With PBE0@PBE, we obtain for a sheet of GaSe an ionization potential of 6.5 eV.
With HSE06@PBE, we obtain for the (0001) facet of alpha-quartz SiO2 [No. 152] (9.1 Å thick film) an ionization potential of 9.8 eV. When SiO2 (amorphous) is measured, the ionisation energy is 9.4 eV.
Calculations on the (11-20) facet of CdGa4As4S [No. 160] (4.0 Å thick film) with DFT-PBEsol yield an ionization potential of 5.3 eV.
Calculations on a sheet of WSSe [No. 156] (4-layer slab) with DFT-PBE (remark: doubtful) yield an ionization potential of 3.3 eV.
With DFT-PBE, we obtain for the (11-20) facet of Be3CdS2Te2 [No. 160] (5.9 Å thick film) an ionization potential of 5.6 eV.
With PBE+D4, we obtain for a sheet of LuOBiS2 [No. 129] (2-layer slab) an ionization potential of 4.8 eV.
With DFT-r2SCAN, we obtain for the (1 1 0) facet of zinc-blende ZnSe [No. 216] (12.0 Å thick film) an ionization potential of 6.0 eV. Measurements on it find an ionisation energy of 6.82 eV ((110) face, photothreshold).
Calculations on a sheet of MoSeTe [No. 160] (1 monolayer) with PBE+D3(BJ) (remark: doubtful) yield an ionization potential of 5.5 eV.